Calculated properties

formula  theory  remark  harmonic free energy of adsorption at 10 Pa (200 °C) [eV]  harmonic free energy of adsorption at 10 Pa (300 °C) [eV]  harmonic free energy of adsorption at 10 Pa (400 °C) [eV]
surface-bound C2H6 on silicon-terminated tetragonal WSi2(112)  r²SCAN+rVV10//rev-vdW-DF2  the same calculation in rev-vdW-DF2 missed its lab check on binding energies  0.71  0.89  1.08